DFT results

Within ωB97X-D3(BJ), the product complex of the gas-phase reaction Ru(dmpd)2 + Si(NH2)4 → Ru(dmpd)(NH2) + Si(NH2)3(CH(C(CH2)(CH3))2) (singlet; second reactant: a molecular model of an amino group; surface modeled: silicon nitride; dmpd: 2,4-dimethylpentadienyl) is found to have a Ru-Si Mayer bond order (extra bond between the reactants) of 0.21 and a q_Hirshfeld (first reactant fragment) of 0.00 e.